[LAK] NaSbTe2 in P3m1: formation enthalpy = -0.42 eV per atom
[LDA] cubic SrTiO3, +1.5% biaxial strain in (111), no Poisson relaxation: calculated minimum direct band gap = 2.018 eV [measured: unstrained SrTiO3 (cubic perovskite, Pm-3m): smallest direct gap 3.75 eV]
[r²SCAN] WCo3PtNi3 in P-4m2, +1% strain applied along the [110] axis: electronic density of states near the Fermi level (within about 0.2 eV) = 0.759 states/eV per atom, spin polarisation of the electronic states near the Fermi level = -22.96 %, largest on-site spin moment = 1.702 Bohr magnetons, energy relative to the unstrained structure = 0.735 meV per atom, applied uniaxial stress (σ > 0 for tension) = 2.248 GPa
[LDA] TiSiO4 in Pmc21: calculated bandgap = 3.70 eV
[LDA] Ba3Y2O5F2 in I4/mmm, constrained to the Ba3In2O5F2 lattice: m_e* = 0.65 mₑ
[PBEsol] TiCoSi in P-62m, (0001) biaxial strain, ε = -4.5%: lattice parameter a = 5.696 Å, cell parameter along the c axis = 3.843 Å, crystallographic density D_x = 6.223 g/cm3, average nearest-neighbor distance ⟨d_NN⟩ = 2.339 Å, distance from cobalt to the closest atom in its first coordination shell = 2.211 Å, largest Co–ligand distance in the first coordination shell = 2.941 Å
[PBE] BaMo2As2 in I4/mmm: crystallographic density D_x = 7.094 g/cm3, average nearest-neighbor distance ⟨d_NN⟩ = 2.757 Å, lattice parameter a = 3.927 Å, cell parameter along the c axis = 14.54 Å, ⟨d⟩ from the Mo site to its 8 NNs = 2.689 Å
[SevenNet-l3i5 (machine-learned potential)] Cr2HfCN2 in I4/mmm (remark: not the ground state; without LO-TO splitting): top zone-centre optical mode = 766 cm⁻¹
[PBE+D3(BJ)] ZrSSe in P3m1: elastic constant C33 = 49.23 GPa, elastic constant C44 = 13.98 GPa, Hill-averaged Poisson ratio = 0.214
[MACE-MPA-0 (machine-learned potential)] Ag5AsS4 in Cmc21: V/N = 21.9 Å³/atom
[PBEsol] Si8C7Ge in Pm, +2% biaxial strain in (100), no Poisson relaxation: electronic density of states near the Fermi level (within about 0.4 eV) = 0.080 states/eV per atom, mean in-plane stress (negative in compression) = 8.517 GPa
[PBE] WReO6 in Fm-3m: formation enthalpy = -1.87 eV per atom
[rev-vdW-DF2] ordered W0.5Mo0.5Se0.75Te1.25 in P3m1, (0001) biaxial strain, ε = -1.6%: energy relative to the unstrained structure = 6.983 meV per atom, mean in-plane stress (negative in compression) = -2.985 GPa
[PBEsol] Sc2NbSbO8 in Cm: low-frequency dielectric constant = 20.9
[PBE+U] Ba3Co2Si4O14 in C2: total magnetic moment per atom = 0.26 Bohr magnetons per atom
[r²SCAN] L12 PtCu3: electronic density of states near the Fermi level (within about 0.2 eV) = 0.391 states/eV per atom
[PW91] ordered Cs0.5Li1.5S in P-3m1, (0001) biaxial strain, ε = +2%: m_e* = 0.44 mₑ
[r²SCAN] HfZr2N3 in C2/m: V/N = 11.9 Å³/atom
[PBEsol] KBSi2O6 in P212121, +1.5% uniaxial strain along [001]: energy relative to the unstrained structure = 1.140 meV per atom, applied uniaxial stress (σ > 0 for tension) = 2.069 GPa
[PBE] Ni2AlSe2 in I4/mmm: formation enthalpy = -0.06 eV per atom
[RPBE] Ti2W5 in Fmmm, +2% uniaxial strain along [100]: electronic density of states near the Fermi level (within about 0.2 eV) = 0.842 states/eV per atom
[r²SCAN] ordered W0.4Mo0.6 in C2/m, +0.75% strain applied along the [100] axis: largest W–ligand distance in the first coordination shell = 2.750 Å, strain averaged over the two transverse directions = -0.206 %
[HSE06] Cs2GeCl3I3 in R3m, -0.75% strain applied along the [0001] axis: calculated minimum direct band gap = 1.097 eV
[PBE] WS3 in P4/ncc (remark: doubtful: it relaxed to a cell whose proportions differ from the given one's by over 8%): lowest ω_opt(Γ) (< 0 if imaginary) = 21.52 cm⁻¹
[PBEsol] Ru9Rh in P-6m2: formation enthalpy = 0.00 eV per atom
[PET-MAD-S 1.6+D3(BJ) (machine-learned potential)] alpha-PtO2 in P-3m1, (0001) biaxial strain, ε = +3.6%: energy relative to the unstrained structure = 39.79 meV per atom, mean in-plane stress (negative in compression) = 15.56 GPa
[PBEsol] ordered W0.5Mo0.5O2 in Cmmm, +1.5% strain applied along the [010] axis (remark: doubtful: it includes the strain energy of another functional's geometry): energy relative to the unstrained structure = 10.08 meV per atom
[r²SCAN] fluorite IrO2: crystallographic density D_x = 12.56 g/cm3, average nearest-neighbor distance ⟨d_NN⟩ = 2.127 Å, lattice parameter a = 4.913 Å, smallest separation between any iridium atom and another atom = 2.127 Å [measured: IrO2 (tetragonal, P42/mnm): density 11.7 g/cm³ (298 K)]
[PBE] Ru6Ir in P-3m1 (remark: doubtful: it includes the strain energy of another functional's geometry): formation enthalpy = -0.01 eV per atom
[PET-OMat-S+D3(BJ) (machine-learned potential)] ordered InP0.2As0.8 in I-4m2, (001) biaxial strain, ε = +1.5%: V/N = 28.3 Å³/atom
[LDA+U] Cu2GaAlO4 in P-3m1, +3.6% biaxial strain in the (10-10) plane: V/N = 10.7 Å³/atom
[PBE+D3(BJ)] PdPtTe2 in C2/m: formation enthalpy = -0.29 eV per atom